We ran DD-r²SCAN on a Cu-for-Hf substitution in monoclinic ordered Hf<sub>0.5</sub>Zr<sub>0.5</sub>O<sub>2</sub> (No. 7) (total magnetic moment 3 μB for q = +2 and 4 μB for q = +1, metastable configuration at q = +2) (remark: the same atoms are lower as another defect; may be a broken-symmetry spin state; one charge is never the lowest (negative U); the spin is unsure) and found that its mass-weighted atomic displacement between the relaxed +2 and +1 charge states is 3.31 amu^½ Å and its maximum atomic displacement between charge states +2 and +1 is 0.17 angstrom.
We ran RPBE at r²SCAN's lattice on a pair made of a Si antisite on the N site and an Al-for-Si substitution in β-N<sub>4</sub>Si<sub>3</sub> (No. 176) (charge +2, C1 symmetry, local vibrational mode: the 2nd highest of 3, mostly of atoms other than the defect's Al, in a phonon gap) (remark: its lab check passed, but had no case like this) and found that its ν<sub>harm</sub> is 772 cm⁻¹.
When off-center substitutional H at the Cu site in tetragonal Al<sub>2</sub>Cu (No. 140) is calculated with r²SCAN, the defect relaxation volume (192-site supercell) is -3.3 Å^3, the nearest defect atom–Al distance is 1.74 angstrom, the off-center displacement of the H defect atom is 1.24 angstrom and the Bader charge on the H point-defect atom is -0.96 e.
We ran HSE06 (partly with r²SCAN force constants) + T-matrix and Boltzmann transport on a Cu-for-Al substitution in alpha-Al<sub>2</sub>O<sub>3</sub> (neutral defect with 2 unpaired electrons, concentration 1 × 10²⁰ cm⁻³) (remark: the same calculation in r2SCAN missed its lab check; leaves out scattering by the defect's spin or reorientation) and found that its defect contribution to the mean phonon scattering rate at 2 THz is 0.20 ns⁻¹, its defect contribution to the mean phonon scattering rate at 3 THz is 1.3 ns⁻¹, its defect contribution to the mean phonon scattering rate at 4 THz is 5.2 ns⁻¹, its defect contribution to the mean phonon scattering rate at 6 THz is 67 ns⁻¹, its defect contribution to the mean phonon scattering rate at 8 THz is 85 ns⁻¹ and its defect contribution to the mean phonon scattering rate at 12 THz is 58 ns⁻¹.
We ran CCSD(T)//ωB97X-D3(BJ) on the reaction Cu(CO)<sub>2</sub>(g) + e⁻ → Cu(CO)(g) + CO⁺(g) + 2e⁻ (remark: not checked against measurements) and found that its thermochemical reaction threshold ΔE(0 K) is 15.18 eV.
We ran ωB97M-V//ωB97X-D3(BJ) on dissociative electron attachment to gas-phase LuOCl yielding LuO⁻ + Cl (remark: not checked against measurements) and found that its thermochemical reaction threshold ΔE(0 K) is 2.87 eV.
When the vapor-phase oxidative addition (OA) step MoCl<sub>4</sub> + NH<sub>3</sub> → MoH(NH<sub>2</sub>)Cl<sub>4</sub> is calculated with CCSD(T)//ωB97X-D3(BJ) (remark: the same calculation in ωB97M-V missed its lab check on activation energies; its basis overbinds saddles with such heavy atoms, so the barrier is probably too low), the ΔH‡(298 K) relative to separated reactants on the singlet surface is 144.4 kJ/mol.
When randomly distributed Al vacancies in tetragonal Al<sub>3</sub>Zr (No. 139) (D0₂₃-type, 2.9 in every 100 lattice sites, corresponding to 4% of the aluminum sites) is calculated with LDA on PBEsol geometries, the N(E<sub>F</sub>) is 0.32 states/(eV atom).
We ran r²SCAN-D4//ωB97X-D3(BJ) on the gas-phase dissociative electron attachment e⁻ + GaCl2(StBu) → GaCl(StBu) + Cl⁻ (remark: not checked against measurements) and found that its thermochemical reaction threshold ΔE(0 K) is 0.59 eV.
When the reaction SiH2Cl* + H* → SiH2* + HCl(g) (elimination from an adsorbed fragment; the group's Cl leaves with the other site's H, and its Si atom bonds to that site) at the two atoms of one dimer (Si-SiH2Cl and Si-H) on otherwise H-covered Si(001)-2×1 (2.36 nm² cell) is calculated with transition-state theory on r²SCAN+rVV10 (remark: not checked against measurements), the log10 of the rate coefficient in s⁻¹ for crossing the barrier from the path's starting point at 400 °C is -5.8, the log10 of the rate coefficient in s⁻¹ for crossing the barrier from the path's starting point at 600 °C is -1.5, the log10 of the rate coefficient in s⁻¹ for crossing the barrier from the path's starting point at 800 °C is 1.2 and the log10 of the rate coefficient in s⁻¹ for crossing the barrier from the path's starting point at 1000 °C is 3.1.
We ran r²SCAN+rVV10 on initially clean, siloxane-terminated α-quartz SiO<sub>2</sub>(0001) with 2.8 O/nm² replaced by F (2 F per O) (1.44 nm² slab cell) (remark: a rebuilt layer, which a real surface needn't reach; from a provisional projection) and found that its mean ICOHP for F-Si pairs where the added F binds to 1 Si is -9.19 eV and its mean F-Si bond order (ICOBI) for added F bonded to 1 Si is 0.68.
We ran r²SCAN on HSE06 geometries on a Cu interstitial in baddeleyite-type HfO<sub>2</sub> (charge 0, spin 1/2, about C1 symmetry, nucleus: Cu with 4 O at 1.95 to 2.37 Å and 4 Hf at 2.57 to 2.74 Å, part of the defect and with the most spin) (remark: this charge is never the stable one) and found that its Voronoi spin population of the atom is 0.266 electrons.